With DFT (PBEsol), we obtain for NiPSiO in Pmc2₁, orthorhombic a mass density of 3.893 g/cm3, an average nearest-neighbor distance ⟨dNN⟩ of 1.911 Å, a unit-cell edge length a of 3.579 Å, a length of lattice vector b of 7.649 Å, a unit cell dimension c of 4.168 Å and a mean bond length between the Ni site and its 5 nearest neighbours of 2.321 Å.